Q: What does LAK give for K2CdBr2Cl2 (C2/m, no. 12) ((001)-plane biaxial strain: -1.5%)?
A: The calculated E_g^dir is 4.370 eV.

Task: estimate the PET-OMat-S (machine-learned potential) result for BeZn2Se3 (P3m1).
Answer: orientation-averaged phonon thermal conductivity at 300 K 14.25 W m⁻¹ K⁻¹, in-plane (⊥ c) lattice thermal conductivity at 300 K 15.12 W m⁻¹ K⁻¹, κ_ph ∥ c at 300 K 12.52 W m⁻¹ K⁻¹ and mean phonon thermal conductivity κ_ph at 300 K, excluding phonon-isotope scattering 15.02 W m⁻¹ K⁻¹

Task: estimate the r2SCAN+D3(BJ)-ATM result for HfTiSn4 (I422, no. 97) (remark: doubtful: the cell and its end members may not have kept one structure).
Answer: ΔE_mix vs. I4/mcm HfSn2 and I4/mcm TiSn2 9.632 meV/atom

Task: estimate the MS1 result for CsBeBr3 (Cmc21).
Answer: hole effective mass m_h* harmonically averaged over directions 2.002 m_e

Task: estimate the PBEsol+D3 result for F (Fmmm, no. 69) (pressure: 1 GPa) (remark: without LO-TO splitting).
Answer: top zone-centre optical mode 1000 cm⁻¹

Task: estimate the LDA result for AlNbO4 (Cmmm, no. 65).
Answer: atomic volume 10.1 A^3/atom

Q: What does GGA-PBEsol give for zinc-blende CdSe (F-43m) (-1% uniaxial strain along [110])?
A: The strain energy is 0.401 meV/atom and the stress along the uniaxial loading direction (positive for tension) is -0.441 GPa.

Task: estimate the r2SCAN+D3(BJ)-ATM result for Lu2HfO5 (C2/c, no. 15).
Answer: orientationally averaged electronic relative permittivity ε_r,∞ 3.982 and orientationally averaged refractive index in the long-wavelength limit 1.996

Task: estimate the r²SCAN result for ZrRuNiSi2 (I-4m2, no. 119).
Answer: mass per unit volume 7.056 g/cc, average nearest-neighbor distance 2.441 Å, unit-cell parameter a 3.818 Å, cell length c 9.919 Å and avg. NN distance at the Ni site (4 neighbors) 2.315 Å

Q: What does GGA-PBEsol give for Ca2ScAuO6 (Fm-3m, no. 225)?
A: The E_form is -2.07 eV atom⁻¹.

Task: estimate the GGA-PBEsol result for Ta3Se (Pm-3n, no. 223).
Answer: atomic volume 16.8 A^3/atom

Q: What does GGA-PBEsol give for HfPdGe (Pnma, no. 62)?
A: The Debye temperature (elastic) is 348.0 K.